Simulation summary

Within BEEF-vdW, Cd<sub>3</sub>HgSeTe<sub>3</sub> (space group P3m1) is found to have a calculated gap between filled and empty levels of 0.000 eV. Ga<sub>7</sub>As<sub>6</sub>Sb (space group Cm) was studied in DFT (PBEsol), where its calculated gap between filled and empty levels equals 0.000 eV. In substituting for Sn (site 1 of 3) in Sn<sub>3</sub>Ge<sub>11</sub>Si<sub>2</sub> (space group P3m1) (1-in-9 replacement) was studied in DFT-LDA, where its calculated gap between filled and empty levels equals 0.000 eV. Within DD-RSH-CAM, Zn substituting for In in Ba<sub>2</sub>In<sub>2</sub>O<sub>5</sub> (barium indate) (space group C2/c) (1-in-8 replacement) is found to have a calculated gap between filled and empty levels of 2.915 eV, a net spin moment of the cell of 1 μB and a largest spin moment on one atom of 0.698 μB. Within HSE06+D3(BJ), CuSiO<sub>3</sub> (copper metasilicate) (space group Pmma) (remark: not the ground state) is found to have a calculated gap between filled and empty levels of 3.820 eV and a largest spin moment on one atom of 0.777 μB. A neutral H interstitial in LuPdAs (space group P31m) (27 atoms per supercell) was studied in BEEF-vdW, where its calculated gap between filled and empty levels equals 0.000 eV. Within HSE06 hybrid DFT, Tl substituting for Cd in stannite copper cadmium tin sulfide (space group I-42m) (1-in-4 replacement) is found to have a calculated gap between filled and empty levels of 0.000 eV. Within DFT-LDA, YAuO (space group P4/nmm) is found to have a calculated gap between filled and empty levels of 0.000 eV. Within DFT (PBEsol), As substituting for N (site 6 of 8) in GaAl3N4 (space group R3m) (12.5% As) is found to have a calculated gap between filled and empty levels of 0.000 eV. Sb substituting for Te (next to 4 Hg) in CdHg4Te5 (space group I-4) (1 in 15) was studied in DFT (PBEsol), where its calculated gap between filled and empty levels equals 0.000 eV. S substituting for O in cubic antiperovskite Sr<sub>3</sub>SnO (1-in-7 replacement) was studied in TM, where its calculated gap between filled and empty levels equals 0.000 eV. Within HSE06 hybrid DFT, Mg substituting for Sn in Cu3Au-type Pd<sub>3</sub>Sn (1-in-8 replacement) is found to have a calculated gap between filled and empty levels of 0.000 eV. A neutral Li interstitial in Ge<sub>2</sub>Si (space group P-3m1) (24 atoms per supercell) was studied in GFN1-xTB (tight binding), where its calculated gap between filled and empty levels equals 0.000 eV. Within DFT (PBEsol), Sb substituting for Si (site 1 of 3) in Sn2Si3Ge5 (space group Cm) (1 in 9) is found to have a calculated gap between filled and empty levels of 0.000 eV. Ta substituting for Ge in Ge (space group P-3m1) (1 in 36) was studied in r2SCAN meta-GGA, where its calculated gap between filled and empty levels equals 0.000 eV. Within PBEsol+U, Pt substituting for Ni in γ-nickel orthosilicate (1-in-8 replacement) is found to have a calculated gap between filled and empty levels of 0.506 eV. A neutral Al antisite on the In site (site 2 of 6) in In<sub>3</sub>AlNP<sub>3</sub> (space group Cm) (48 atoms per supercell) was studied in DFT-LDA, where its calculated gap between filled and empty levels equals 0.030 eV. Within DFT-LDA, Ru substituting for Zn in cubic zinc telluride (1-in-16 replacement) is found to have a calculated gap between filled and empty levels of 0.000 eV. Within r2SCAN meta-GGA, a neutral Sn vacancy in PdSnS (space group P213) (24-atom cell) is found to have a calculated gap between filled and empty levels of 0.000 eV. Within optB86b-vdW, a neutral Ga-site vacancy (next to 4 N) in Ga<sub>3</sub>N<sub>2</sub>As (space group P6<sub>3</sub>mc) (48 atoms per supercell) is found to have a calculated gap between filled and empty levels of 0.000 eV. Within DFT-LDA, P substituting for O in scrutinyite-type tin dioxide (1-in-16 replacement) is found to have a calculated gap between filled and empty levels of 0.000 eV. Within DD-RSH-CAM, a neutral Na self-interstitial in NaAgCl<sub>6</sub> (space group P-1) (32 atoms per supercell) is found to have a calculated gap between filled and empty levels of 0.611 eV, a net spin moment of the cell of 1 μB and a largest spin moment on one atom of 0.421 μB. Within DD-r2SCANH, a neutral Rb vacancy (12-fold site) in Rb3CrH6 (space group Fm-3m) (40-atom cell) is found to have a calculated gap between filled and empty levels of 2.439 eV, a net spin moment of the cell of 11 μB and a largest spin moment on one atom of 2.917 μB. Within SCAN+rVV10, Se substituting for Sb in In<sub>4</sub>P<sub>2</sub>AsSb (space group P-4m2) (1-in-4 replacement) is found to have a calculated gap between filled and empty levels of 0.000 eV. Within r2SCAN+D3(BJ)-ATM, a neutral Bi-site vacancy in half-Heusler yttrium palladium bismuthide (24 atoms per supercell) is found to have a calculated gap between filled and empty levels of 0.000 eV. N substituting for O (site 3 of 3) in Na<sub>2</sub>TeO<sub>3</sub> (sodium tellurite) (space group P2<sub>1</sub>/c) (1-in-24 replacement) was studied in r2SCAN0, where its calculated gap between filled and empty levels equals 3.312 eV, its net spin moment of the cell equals 1 μB and its largest spin moment on one atom equals 0.698 μB. In<sub>5</sub>GaSb<sub>6</sub> (space group Cm) was studied in r2SCAN meta-GGA, where its calculated gap between filled and empty levels equals 0.000 eV. A neutral vanadium antisite on the Cu site in sulvanite-type copper vanadium selenide (32 atoms per supercell) was studied in DFT (PBEsol), where its calculated gap between filled and empty levels equals 0.174 eV and its calculated widest gap near the Fermi level equals 0.223 eV. A neutral Ba-site vacancy in Ba<sub>2</sub>CaCr<sub>2</sub>O<sub>6</sub> (space group I4/mmm) (44 atoms per supercell) was studied in vdW-DF-cx, where its calculated gap between filled and empty levels equals 0.000 eV. K<sub>16</sub>BC<sub>15</sub> (space group P2) was studied in MS0, where its calculated gap between filled and empty levels equals 1.497 eV. Within r2SCAN+rVV10, Nb substituting for Se in Na<sub>2</sub>H<sub>4</sub>NiSe<sub>2</sub>O<sub>10</sub> (space group P-1) (1-in-4 replacement) is found to have a calculated gap between filled and empty levels of 0.932 eV. As substituting for Te in Hg<sub>4</sub>S<sub>2</sub>SeTe (space group I-42m) (1-in-4 replacement) was studied in HSE06 hybrid DFT, where its calculated gap between filled and empty levels equals 0.000 eV.